amorphous SiO$_{2}$-CaO-Al$_{2}$O$_{3}$ (molar ratio 63.2:31.6:5.3) by r2SCAN+rVV10 (remark: a learned potential made the glass) -> electronic dielectric constant 2.50, static dielectric constant 6.79
amorphous Nb$_{2}$O$_{5}$-Bi$_{2}$O$_{3}$ (molar ratio 62:38) by r2SCAN+rVV10 (remark: a learned potential made the glass) -> electronic dielectric constant 4.89, static dielectric constant 34.6
amorphous Al$_{2}$O$_{3}$-La$_{2}$O$_{3}$-Y$_{2}$O$_{3}$ (molar ratio 64:18:18) by r2SCAN+rVV10 (remark: a learned potential made the glass) -> electronic dielectric constant 3.29, static dielectric constant 13.4
an amorphous solid of 32.9% BaO, 13.3% Bi2O3, 53.8% SiO2 by moles by r2SCAN+rVV10 (remark: a learned potential made the glass) -> electronic dielectric constant 3.22, static dielectric constant 12.9
amorphous Si$_{0.65}$Al$_{0.35}$O$_{1.28}$N$_{0.36}$ by r2SCAN+rVV10 (remark: a learned potential made the glass) -> electronic dielectric constant 2.80, static dielectric constant 6.36
amorphous Si$_{0.53}$Mg$_{0.39}$B$_{0.08}$O$_{1.01}$N$_{0.37}$ by r2SCAN+rVV10 (remark: a learned potential made the glass) -> electronic dielectric constant 2.90, static dielectric constant 7.59
amorphous SnO$_{2}$-Ga$_{2}$O$_{3}$ (molar ratio 78:22) by r2SCAN+rVV10 (remark: a learned potential made the glass) -> electronic dielectric constant 4.08, static dielectric constant 14.2
amorphous ZnO-Ga$_{2}$O$_{3}$ (molar ratio 88.3:11.7) by r2SCAN+rVV10 (remark: a learned potential made the glass) -> electronic dielectric constant 4.01, static dielectric constant 12.5